- Ge2N2O in Cmc21, No. 36, (010) face, slab thickness = 11.7 Å: PET-OMAD-S (machine-learned potential) surface energy 1.56 J m⁻²
- Hf3Zr5C2N6 in Pm, No. 6: revTPSS calculated Eg 0.00 eV